Computed values

We ran PBE on NaCuO (space group P4/mmm) and found that its energy of formation is -0.87 eV/atom.
When Ge2Sn3S5Se5 (space group P3m1) is calculated with rev-vdW-DF2, the density is 5.035 g/cm³, the mean distance to the nearest neighbour is 2.597 Å, the lattice constant a is 3.681 Å and the mean distance from the Ge site to its 6 nearest neighbours is 2.530 Å.
When LaScO3 (space group P3m1) is calculated with PBE (remark: doubtful: the cell is unstable against strain in DFT), the elastic constant C11 is 181.8 GPa, the elastic constant C12 is 135.1 GPa, the elastic constant C13 is 63.71 GPa, the elastic constant C33 is 110.5 GPa and the elastic constant C44 is 54.20 GPa.
When Pb2HfNbO6 (space group I4/m) is calculated with PBE, the energy of formation is -2.27 eV/atom.